First-principles data

SnGe$_5$Se$_{12}$ (C2), +1% uniaxial strain parallel to [100] | MACE-MPA-0+D3(BJ) (machine-learned potential) | E$_{strain}$ 0.309 meV atom⁻¹ | axial stress under uniaxial loading (tensile positive) 0.346 GPa
C6Cl4O2 (P21/c), +4.5% biaxial strain in the (001) plane, other dimensions held | rVV10 | E$_{strain}$ 4.982 meV atom⁻¹ | half-trace of the in-plane stress tensor (compression negative) 0.887 GPa
Ti-Co-Pt compound Ti$_6$CoPt (I4/mmm), under biaxial strain of +2% in the (001) plane, other dimensions fixed | HSE06 | E$_{strain}$ 13.11 meV atom⁻¹ | half-trace of the in-plane stress tensor (compression negative) 6.533 GPa
Ge$_2$N$_2$O (Cmc2$_1$), +1.5% uniaxial strain parallel to [100] | PBEsol | E$_{strain}$ 1.267 meV atom⁻¹ | axial stress under uniaxial loading (tensile positive) 2.236 GPa
Rh5PtNi4 (P3m1), -3.6% uniaxial strain along [0001], other dimensions held | SevenNet-0 (machine-learned potential) | E$_{strain}$ 18.51 meV atom⁻¹ | axial stress under uniaxial loading (tensile positive) -12.77 GPa
MnSeO4 (Cmcm), -1.5% biaxial strain in the (001) plane | CHGNet 0.3.0 (machine-learned potential) | E$_{strain}$ 1.373 meV atom⁻¹ | half-trace of the in-plane stress tensor (compression negative) -1.074 GPa
Hf2TiCrN4 (Pmm2), -0.8% biaxial strain in the (100) plane | SevenNet-l3i5 (machine-learned potential) | E$_{strain}$ 1.575 meV atom⁻¹ | half-trace of the in-plane stress tensor (compression negative) -2.987 GPa
Mn3AlB4 (Pmmm), -2% biaxial strain in the (001) plane | r²SCAN+rVV10 (remark: doubtful) | E$_{strain}$ 7.948 meV atom⁻¹ | half-trace of the in-plane stress tensor (compression negative) -7.431 GPa
SiO$_2$ (P6$_2$22), +1.6% axial strain along [0001] at fixed cross-section | non-SCC DFTB (tight binding) | E$_{strain}$ 2.198 meV atom⁻¹ | axial stress under uniaxial loading (tensile positive) 3.358 GPa
molybdenum germanide MoGe$_2$ (P6$_2$22), +0.75% isotropic strain within the (0001) plane | PBEsol | E$_{strain}$ 1.653 meV atom⁻¹ | half-trace of the in-plane stress tensor (compression negative) 2.345 GPa
lanthanum manganese oxide La$_2$Mn$_2$O$_5$ (Pbam), +3% [001]/[010] shear strain | SevenNet-0 (machine-learned potential) | E$_{strain}$ 1.409 meV atom⁻¹ | tangential stress 1.002 GPa
Ti-Ir compound TiIr (P4/mmm), -2.4% axial strain along [001] at fixed cross-section | PBEsol (remark: doubtful) | E$_{strain}$ 11.99 meV atom⁻¹